Simulation summary

Compound  Space group  Functional  Total magnetic moment per atom [μB per atom]  measured
CaEu2Cu2O6  C2/c  r²SCAN  1.27  -
EuRh₂Ge₂  #139  r²SCAN  1.40  -
LiCeSi₂  #62  r²SCAN  0.00  -
V₂CSe₂  #164  r2SCAN+rVV10  0.00  -
LaV(PO₄)₂  #12  r2SCAN+U  0.00  -
Sc₄Ag₂In₅  #10  r²SCAN  0.00  -
MoPd₁₂In₃  #123  r²SCAN  0.04  -
Na₄Y₃NpSe₈  #166  r2SCAN+rVV10  0.00  -
Ba2Cu2AmNbO8  P4/mmm  r2SCAN+U  0.00  -
Y₈C₃Te₂  #12  r²SCAN  0.21  -
ZrFeAl₃  #62  r²SCAN  0.00  -
Na₂CeNp₂S₆  #12  r2SCAN+rVV10  0.73  -
CeMgInCl₆  #163  r2SCAN+U  0.11  -
Gd2Fe3Si5  P4/mnc  r²SCAN  0.00  -
SrCaRuO₄  #107  r²SCAN  0.29  -
Tl₅UTe₄  #12  r2SCAN+rVV10  0.00  -
Sc12Co6Zn  Im-3  r²SCAN  0.04  -
NaV₂Se₃S  #6  r²SCAN  0.43  -
CaCu5-type YbNi₅  -  r²SCAN  0.46  saturation moment per atom 0.6 μB (CaCu5 type, along c, saturation moment per rare earth ion, Ni non-magnetic)
Fe₄Co₈Al₃Si  #166  r²SCAN  1.31  -
K₄MgPu₃O₁₂  #229  r2SCAN+U  0.30  -
CdCrPuO₆  #163  r2SCAN+U  0.44  -
Rb₂BrF₆  #12  r²SCAN  0.00  -
CaCe₂PdPt₂Pb₃  #38  r²SCAN  0.00  -